First-principles data

DFT-PBEsol run on perovskite BaZrO3 with 2 N for O and 1 O vacancy in 8 formula units, lowest arrangement found, stress-free, space group Pm, pseudocubic axes a ≤ b ≤ c, single domain at 0 K and fixed strain (remark: the same calculation in r2SCAN+rVV10 missed its lab check; a very soft mode makes the permittivity uncertain along one axis; functionals disagree on whether it's polar; the cell is polar, so this may be a frozen ferroelectric's response; its symmetry isn't settled) finished: directionally averaged static relative permittivity εr = 51.0, lower bound on the static permittivity along a = 48, static κ along the b axis = 48.6, static dielectric constant along c = 50.1
HSE06-D3//r2SCAN+rVV10 run on CoCp(CO)2 adsorbed on α-cristobalite SiO2(101) with 4.9 Si-CH3 per nm², coverage 0.61 per nm², intact (remark: not checked against measurements) finished: Ead (negative values indicate attraction to the surface) = -0.50 eV
DFT-r2SCAN run on a-In–Ga–Zn–O with cation ratio In:Ga:Zn = 1:2:1, In atom (bonded to 6 O; to 5 O without the defect; 3.97 Å from the defect) at an O vacancy holding two H (charge 0; as two H on metals; the missing O was bonded to 2 Ga and 1 Zn; nearest metals Zn at 1.7 Å, Ga at 1.9 Å, Ga at 2.1 Å, Ga at 3.1 Å and Zn at 3.3 Å) (remark: not checked against measurements; a learned potential made the glass; with the core hole its sign may differ) finished: initial-state indium 1s core-electron binding energy minus its mean value in the film without defects = 0.23 eV, In 1s binding energy shift without final-state effects, relative to the same atom in the absence of the defect = -0.15 eV
DFT-r2SCAN run on the Σ19 (331)[1-10] symmetric tilt grain boundary in fcc Ir, pulled along its normal at 0 K with the lateral lattice held, 28-site bicrystal 2.7 Å across at its narrowest with boundaries 13 Å apart, 450 eV cutoff, strain counted from the clean bicrystal's length finished: bond length of the Ir–Ir neighbors most stretched under load at 0% applied strain = 2.67 angstrom, largest void radius at 0% strain (measured to the nearest nucleus) = 2.1 angstrom
r2SCAN+rVV10//rev-vdW-DF2 run on reaction Cu(iPr-amd)* → Cu* + iPr-amd* on Al-terminated θ-CuAl2(001) precovered with 16.4 H per nm², 1.83 nm² cell, iPr-amd: N,N'-diisopropylacetamidinate (remark: the same calculation in rev-vdW-DF2 missed its lab check on clean surfaces' barriers; the surface itself rearranges; the layer rearranges into a higher form than its reference, and a lower one may exist; may include a further rebuilding of the surface; the barrier may be far too high, as the top wasn't joined to the reactant; any barrier to entering the layer is left out; no saddle, as the path falls straight to the products) finished: barrier along the proposed path, relative to the gas-phase reactant = -3.51 eV
DFT-HSE06 run on CdTe (cadmium telluride), Na_Cd-V_Cd complex, energetically preferred configuration in each charge state (remark: the pair may not be bound; an unsure charge correction; not checked against measurements) finished: pressure coefficient of the (-1/-3) transition level relative to the valence band maximum = -8 meV/GPa, pressure dependence of the (-1/-3) level depth below EC, d(EC − ET)/dP = 94 meV/GPa
binary-encounter-Bethe (BEB) theory on G0W0 levels//ωB97X-D3(BJ) run on gaseous ZrCp2Cl2, name: dichlorobis(cyclopentadienyl)zirconium (remark: not checked against measurements) finished: total ionization cross section at an incident electron energy of 70 eV = 35.5 Å², total ionization cross section at an incident electron energy of 100 eV = 34.2 Å², total ionization cross section at an incident electron energy of 200 eV = 26.6 Å², total ionization cross section at an incident electron energy of 500 eV = 15.4 Å², total ionization cross section at an incident electron energy of 1000 eV = 9.29 Å²
G0W0@ωB97X-D3(BJ)//ωB97X-D3(BJ) run on gaseous SiF3(Me-amd), name: (N,N'-dimethylacetamidinato)trifluorosilane finished: ionisation energy of occupied level 7, counted from the highest, degenerate levels grouped = 14.7 eV, ionisation energy of occupied level 8, counted from the highest, degenerate levels grouped = 14.8 eV, ionisation energy of occupied level 9, counted from the highest, degenerate levels grouped = 15.1 eV, ionisation energy of occupied level 10, counted from the highest, degenerate levels grouped = 15.2 eV, ionisation energy of occupied level 11, counted from the highest, degenerate levels grouped = 15.3 eV, ionisation energy of occupied level 12, counted from the highest, degenerate levels grouped = 15.5 eV
DFT (LDA) run on antipolar orthorhombic Hf₀.₅Zr₀.₅O₂ (Pbca) with 3.12% of the cations replaced by Al and 1.56% of the anions by H, no applied stress, one SQS realization with cell contents Zr₁₆Hf₁₅AlO₆₃H (remark: not checked against measurements) finished: energy above the polar orthorhombic phase (Pca2_1) = -10.1 meV per formula unit
DFT-HSE06 run on anatase titania (#141), Ni_Ti, spin magnetic moments of 2 and 1 μB in charge states +2 and +1, respectively (remark: the same atoms are lower as another defect; such values missed their lab check) finished: effective phonon energy at charge +2, +2/+1 configuration coordinate = 35 meV, structural relaxation energy of the q = +1 state from the atomic positions of the q = +2 state = 1.19 eV, SHR in charge state +1, from the geometry of charge state +2 = 24, effective phonon energy at charge +1, +2/+1 configuration coordinate = 44 meV, 0 K emission peak width (FWHM) for capture of a CBM electron by the +2 charge state = 0.49 eV
B3LYP-D4/C-PCM run on Si–O bond cleavage in Si(OH)F₂-OH by F⁻ in aqueous solution, 3 additional explicit H₂O, etchant at 1 mol L⁻¹, associative reaction path (remark: this method missed its lab check) finished: rise in G at 25 °C evaluated between the same two points as the ωB97M-V barrier = 73.1 kJ/mol
DFT-HSE06 run on c-indium(III) oxide, Hg_In, In site with O coordination number 6 and average bond distance 2.19 Å, supercell moment 1 μB for charge 0, 0 μB for charge -1 finished: generalized coordinate change ΔQ, charge states 0/-1 = 2.06 amu^½ Å, largest atom displacement on changing charge state, 0/-1 = 0.18 angstrom
PBEsol on r2SCAN geometries run on added Ru atom in a-GeSe, average of the lowest-energy sites of the cells (remark: not checked against measurements; a learned potential made the glass; charge or spin leaves the guest in some cells; inside a band) finished: (4+/2+) transition level above the valence band = -0.13 eV
DFT-r2SCAN run on MgO (magnesia), Ptᵢ, ground-state configuration along the migration path (remark: not checked against measurements) finished: relaxation volume of the defect with charge +2, electron chemical potential at the VBM = 35.1 Å³, V_rel (q = +2, EF = CBM) = 54.7 Å³
DFT-PBEsol run on antimony at the Σ9 (221)[11̄0] symmetric tilt grain boundary in bcc molybdenum, areal solute density 1/0.89 nm⁻² (remark: only its sign in r2SCAN was checked against measurements) finished: Rice-Wang strengthening energy per solute atom (positive = strengthening, negative = embrittling), solute left at its as-cleaved site = -1.54 eV
DFT-HSE06 run on alpha-aluminum oxide, Cl_O-Mg_Al complex, charge +1, spin 1/2, about C1 symmetry, nucleus: Al with 6 O at 1.82 to 2.03 Å, 1.86 Å from the atom with the most spin (remark: this charge is never the stable one) finished: aluminum-27 nuclear quadrupole coupling eQV_zz/h = -3.20 MHz, asymmetry parameter η = 0.89, integrated spin magnetization in the atom's Voronoi volume = -0.009 electrons, spin-up minus spin-down s occupation in the atom's PAW sphere = -0.003 electrons, PAW-sphere p spin population of the atom = -0.005 electrons, Nd↑ − Nd↓ in the atom's PAW sphere = -0.002 electrons
harmonic transition-state theory on RPBE//rev-vdW-DF2 run on the reaction Al(acac)(CH3)* → Al(acac)* + CH3* on Al/Ru-terminated RuAl(110), acac: acetylacetonate finished: base-10 logarithm of the forward reaction rate constant in s⁻¹ at 200 °C = 13.0, base-10 logarithm of the forward reaction rate constant in s⁻¹ at 300 °C = 13.1, base-10 logarithm of the forward reaction rate constant in s⁻¹ at 400 °C = 13.1, log10 of the site-normalized backward rate constant in s⁻¹ at unit coverages, 300 °C = 6.9
r2SCAN+rVV10 on r2SCAN geometries run on extra Co atom in H-free amorphous silicon oxycarbide with 9% C, electron chemical potential at midgap (remark: not checked against measurements; the glass is a bond-switching model) finished: ground-state charge state = 0.00 e
DFT-PBEsol run on Ru(0001) with no preadsorbed species, band of the Ru-O stretch of O bonded to C and Ru (2 modes per cell) at the reacting site after the step W(CO)6 → W(CO)5* + CO*, cell area 1.0 nm² (remark: such values missed their lab check in r2SCAN+rVV10; the product may have lower forms) finished: intensity-weighted ⟨ν̃_harm⟩ = 337 1/cm
DFT-r2SCAN run on interstitial fluorine near the interface between amorphous HfO₂ and the underlying amorphous InGaZn₄O₇, 6.1 Å into the amorphous InGaZn4O7 from interface 1, bonded to 1 In + 1 Zn at charge -1 (remark: one site in one model; shallow levels aren't counted) finished: stable charge state q for any EF in the a-InGaZn₄O₇ gap = -1 e
r2SCAN-D4/SMD//B3LYP-D4 run on aqueous-phase silicon–nitrogen bond hydrolysis assisted by NH₃ in silicon nitride modeled as the Si(NH₂)(OH)₂-N(SiH₃)₂ cluster, 3 additional explicit H₂O, etchant at 1 mol L⁻¹, associative reaction path (remark: this method missed its lab check; in ωB97M-V/SMD it lies below a neighboring minimum, so is no barrier from that side) finished: relative Gibbs energy of the third transition state (hydrogen transfer, 25 °C, separated reactants = 0) = 39.1 kJ/mol, TS4 free energy referenced to the infinitely separated reactants (Si–N bond rupture and H transfer, 25 °C) = 42.1 kJ/mol
r2SCAN+rVV10//rev-vdW-DF2 run on *CH₃CHOH → *CH₂CHOH + *H over Pt(111) (remark: the same calculation in rev-vdW-DF2 missed its lab check) finished: activation barrier relative to the adsorbed reactant = 0.67 eV
r2SCAN+rVV10 run on perovskite SrHfO3 with 1 Ge for Hf in 8 formula units, stress-free, space group R-3 (remark: not checked against measurements; functionals give different space groups) finished: mean bond distance around Sr = 2.718 angstrom, min. Sr bond length = 2.493 angstrom, ECoN(Sr) = 9.1, largest deviation of Sr from its ideal lattice site = 0.12 angstrom, mean bond distance around Hf = 2.069 angstrom, min. Hf bond length = 2.048 angstrom
PBEsol with a finer k-mesh on r2SCAN+rVV10 geometries run on short-circuited Rh/o-Hf₀.₅Zr₀.₅O₂/Rh heterostructure (polar Pca2_1 phase, all layers (111)-oriented), 6 cation planes thick, ordered alloy, fcc Rh strained to fit the film, abrupt single-domain model, polarization counted from cubic fluorite, with 1/2 O removed and 1/2 N added for each outermost cation at its top interface, polarized toward the top interface (remark: not checked against measurements; includes any change in the interface's reconstruction) finished: energy change from the stoichiometric interface (relative to O2 and N2 at 0 K, uncorrected) = 2.10 eV per O replaced
transition-state theory on rev-vdW-DF2//r2SCAN+rVV10 run on Cu(100) surface, no adsorbates or surface termination groups, reaction SiH2Cl2 → SiH2Cl* + Cl* (dissociative adsorption), 1.01 nm² surface cell (remark: r2SCAN+rVV10 missed its lab check on barriers) finished: base-10 logarithm of the per-site rate (s⁻¹, per free site) of barrier crossing from the gas at 1 Torr and 300 °C = 4.2, base-10 logarithm of the per-site rate (s⁻¹, per free site) of barrier crossing from the gas at 1 Torr and 400 °C = 3.7, log₁₀ of the first-order rate constant for reaction from the adsorbed state, in s⁻¹, at 100 °C = 9.8, log₁₀ of the first-order rate constant for reaction from the adsorbed state, in s⁻¹, at 200 °C = 10.5, log₁₀ of the first-order rate constant for reaction from the adsorbed state, in s⁻¹, at 300 °C = 10.9, log₁₀ of the first-order rate constant for reaction from the adsorbed state, in s⁻¹, at 400 °C = 11.2
rev-vdW-DF2 on r2SCAN+rVV10 geometries run on amorphous SiO₂ network averaging 1/6 OH group per Si atom (model stoichiometry Si₃₆O₇₅H₆), reaction Si-O + HBr → Si-Br + H-O of one molecule with one Si-O bond, for one representative 1.61 Å Si–O bond, attacked Si coordinated by 4 O, leaving O by 2 Si, Si–O–Si angle 156° (remark: barely checked against measurements; the glass is a bond-switching model; probably about 0.2 eV too low, to judge by coupled cluster on molecules) finished: ETS (vs. free gas + empty glass) = 1.86 eV, barrier to reaction from the molecule's energetically most favourable state beside the bond = 1.86 eV
DFT-HSE06 run on Si dangling bond (backed by two Si and one O) with added F near the interface of HfO2/SiO2 on Si(001) (model 2), top interface SiO₂/Si(001), no. 1, 0.6 Å on the Si side (remark: one site in one model; the site was built around H, so may be tight; a lower structure may be missing; not checked against measurements) finished: passivation energy relative to F₂ molecules (negative if exothermic) with the Fermi level at Si midgap = -5.45 eV, reaction energy ΔE of defect + HF → passivated defect + 1/2 H₂ (Fermi level at Si midgap, negative when exothermic) = -2.55 eV
LAK on r2SCAN geometries run on S-doped 4H-SiC (P6₃mc, 1.3×10²¹ cm⁻³, 2.78% of Si sites substituted), periodic dopant array (neutral), hexagonal site, first shell 4 C, lattice not relaxed for doping (undoped r2SCAN), Cs point group at the site, without SOC (remark: not checked against measurements; another form is close in energy, and other methods may prefer it) finished: change in energy on doping of the lowest level arising from the conduction band edge splitting = -1.587 eV, spectral weight of the lowest sublevel of the split CBM = 9 %, ΔEC on doping, 2nd-lowest sublevel of the split edge = -0.101 eV, spectral weight of the second-lowest level of the split conduction band edge = 13 %, change in energy on doping of the third-lowest component of the split conduction band edge = -0.002 eV, spectral weight of the third-lowest CBM-derived level = 51 %
DFT-r2SCAN run on Ni₃Si (trinickel silicide) (#221), V_Si–I complex (remark: not checked against measurements; the lowest interstitial has a host atom off its site, which may take a high barrier to reach; the whole cell distorts with the interstitial, so it may depend much on the cell's size; the small cell strains the interstitial, raising its energy) finished: base-10 logarithm of the number of vacancies per host atom needed to bind half of the iodine atoms at 100 °C = -92.8, base-10 logarithm of the number of vacancies per host atom needed to bind half of the iodine atoms at 400 °C = -50.8, base-10 logarithm of the number of vacancies per host atom needed to bind half of the iodine atoms at 800 °C = -31.3
r2SCAN on HSE06 geometries run on ordered Hf₀.₅Zr₀.₅O₂ (#7), Ga_Hf-N_O complex, polar orthorhombic phase, Hf and Zr in alternate (001) planes, charge +3, spin 1/2, on the O site with 1 Hf and 2 Zr at a mean 2.11 Å, about C1 symmetry, nucleus: O with 1 N at 1.30 Å, 1 Zr at 2.20 Å and 1 Hf at 2.42 Å, 1.3 Å from the atom with the most spin (remark: in a test radical the isotropic part was over 25% off the all-electron value) finished: isotropic hyperfine interaction with the oxygen-17 nucleus = -40.1 MHz, ¹⁷O anisotropic hfi parameter (A∥ − a)/2 = -45.7 MHz
rev-vdW-DF2 on r2SCAN+rVV10 geometries run on hydrogenated amorphous silicon, with 10% H (modelled as H12Si108), one Kr atom, at one cell's lowest site, centred 2.48 Å from the nearest atom of the undisturbed glass, closest contact Kr to H 2.69 Å (remark: not checked against measurements; a learned potential made the glass) finished: solution energy (relative to the free gas, negative if bound) = -0.13 eV
ωB97X-D3(BJ) run on product complex (PC) for the silylation Ga(CH₃)₃(g) + Si₂Cl₆(g) → Ga(SiCl₃)(CH₃)₂(g) + SiCl₃CH₃(g), 2S+1 = 1 finished: distance between the Si and C atoms that become bonded in the reaction = 1.83 angstrom, MBO(Si–C) for the bond formed during the reaction = 1.20